DFT results

1. Ni₁₅Cu₄Ga (space group P4/mmm): DFT (r2SCAN) theoretical Eg 0.00 eV
2. Ra₃Bi₂O₈ (space group R3̄m): hybrid DFT (HSE06) theoretical Eg 2.74 eV